CoNi2 (C2/m) / LDA / electronic density of states near the Fermi level (within about 0.2 eV): 1.095 states/eV per atom / spin polarization near EF: -70.34 % / largest local spin magnetic moment μ_spin: 1.603 μB
CoCu (P3m1), under an applied pressure of 2 GPa / PBEsol / electronic density of states near the Fermi level (within about 0.2 eV): 0.639 states/eV per atom / average electron speed at the Fermi level: 4.093 10⁵ m/s / spin polarization near EF: -48.65 % / largest local spin magnetic moment μ_spin: 1.546 μB
PtNi4Al5 (P4/m) / LDA / electronic density of states near the Fermi level (within about 0.2 eV): 0.382 states/eV per atom
Ti3TaC2N2 (R-3m) / r²SCAN / electronic density of states near the Fermi level (within about 0.2 eV): 0.351 states/eV per atom
MoRu4Co3 (Cmm2), at 1.5 GPa / PBEsol / electronic density of states near the Fermi level (within about 0.2 eV): 1.156 states/eV per atom / spin polarization near EF: 3.65 % / largest local spin magnetic moment μ_spin: 0.545 μB
Zr2W2N3 (C2/m) / WC / electronic density of states near the Fermi level (within about 0.2 eV): 0.254 states/eV per atom
ZrAg6Al (P4/mmm) / HSE06 / electronic density of states near the Fermi level (within about 0.2 eV): 0.272 states/eV per atom / second-order elastic constant C11: 169.2 GPa / second-order elastic constant C12: 27.09 GPa / second-order elastic constant C13: 86.36 GPa / second-order elastic constant C33: 147.0 GPa / second-order elastic constant C44: 45.63 GPa
dhcp cobalt / r²SCAN / electronic density of states near the Fermi level (within about 0.2 eV): 0.663 states/eV per atom / average electron speed at the Fermi level: 4.183 10⁵ m/s / spin polarization near EF: -63.22 % / largest local spin magnetic moment μ_spin: 1.944 μB; vs measured: Co (phase not stated): ordered moment 1.71 μB (for Co, net of 3d and 4s parts, neutron diffraction)